Simulation summary

CdAs₂ (I4₁22) was studied in r2SCAN+rVV10, where its shear elastic modulus equals 22 GPa and its Young's modulus E equals 57 GPa.

Gd₂AgTl (Fm3̄m) was studied in DFT-r2SCAN, where its maximum magnetic moment on an individual atom equals 7.29 μ_B, its volume magnetization μ0M equals 0.00 T, its absolute spin polarisation at the Fermi level equals 0.00 % and its min(E_non-FM) − EFM equals -20 meV per magnetic atom.